First-principles data

Calculations on Hf2Ni2Al (space group P4/mbm, tetragonal) (ε_biax = +1.6% in the (001) plane, all other strains zero) with PBE yield a mean distance to the nearest neighbour of 2.629 Å, a shortest distance from Hf to its first shell of neighbours of 2.623 Å and a longest distance from Hf to its first shell of neighbours of 2.691 Å. With PBEsol, we obtain for BaCaTi2O6 (space group Imm2, orthorhombic) (ε_biax = +2% in the (100) plane, all other strains zero) a mean distance to the nearest neighbour of 2.015 Å, a shortest distance from O to its first shell of neighbours of 1.846 Å and a longest distance from O to its first shell of neighbours of 2.025 Å. Calculations on Ca2HfSnO6 (space group P4/mmm, tetragonal) (lattice parameters set to Sr2HfSnO6 values) with PBEsol yield a mean distance to the nearest neighbour of 2.200 Å and a mean distance from the Ca site to its 12 nearest neighbours of 2.885 Å. Calculations on a two-dimensional (2D) nanosheet of niobium(IV) telluride (lattice parameters set to MoTe2 values) with PBEsol yield a mean distance to the nearest neighbour of 2.778 Å, a height between the outermost atoms of 3.823 Å and a mean distance from the Nb site to its 6 nearest neighbours of 2.778 Å.